When a surface Rh atom (bonded to 9 Rh, and to Si of the adsorbate; level with the adsorbate-free surface's top heavy atom) beside intact adsorbed SiH(NMe2)3 on adsorbate-free Rh(111) (areal coverage of 1.01 per square nanometer) is calculated with RPBE ΔSCF on r²SCAN+rVV10 geometries (remark: its lab check passed, but had no case like this; partly dissociated, with a bond stretched by over 18%; at best metastable, as a reacted form is lower), the Rh 3d5/2 binding energy (referenced to the Fermi level, calibrated to one measured line) is 307.04 eV and the ΔBE(Rh 3d5/2) vs. the substrate peak is -0.18 eV.